Calculated properties

Formula  Case  Theory  Remark  Result
single S atom on free-standing graphene with a six-atom, one-ring hole whose 6 edge atoms are each terminated by one H  -  rev-vdW-DF2 on r2SCAN+rVV10 geometries  r2SCAN+rVV10 missed the one such barrier measured; a trap on the path costs more to leave; partly strain, at r2SCAN+rVV10's lattice constant  sheet-crossing barrier E_b referenced to the landing site 1.13 eV
the aqueous cleavage of the Ga-P bond of GaCl2(H2O)-PH2 (a cluster model of GaP) by HCl  3 further explicit waters, etchant at 1 mol/L, its parts already together, a path on which the metal first binds the new group  ωB97M-V/C-PCM//B3LYP-D4  this method missed its lab check; the vibrations don't confirm a saddle; includes the metal's uptake of water; the metal may hold too few waters  G(TS2) − ΣG(isolated reactants) for the Ga–Cl bond-forming step at 25 °C 4.1 kJ/mol
clean GaSb(110) surface  etch step *SbH + HCl(g) → Cl (on 1 Ga) + *SbH-H (HCl splitting its H-Cl bond; once the site has reacted with 1 HCl), 1.58 nm² supercell  r2SCAN+rVV10  its k-points omit Γ, so the gap may be too wide  highest occupied level of the slab relative to the vacuum level before reaction -5.32 eV; lowest unoccupied orbital energy of the initial slab on the absolute vacuum scale -4.00 eV
H₃PO₄ attack on a TaO(OH)₂-OTaO(OH)₂ cluster representing Ta₂O₅ with Ta–O bond rupture in aqueous medium  microsolvated with 1 extra explicit H₂O, c(etchant) = 1 mol L⁻¹, new group adds to the metal first  ωB97M-V/C-PCM//B3LYP-D4  this method missed its lab check; in ωB97M-V/SMD it lies below a neighboring minimum, so is no barrier from that side; includes the metal's uptake of water; the metal may hold too few waters; forms with a further bridge, which can be much lower, were left out  ΔG‡(TS1) vs. separated reactants (Ta–O formation, 25 °C) -67.8 kJ/mol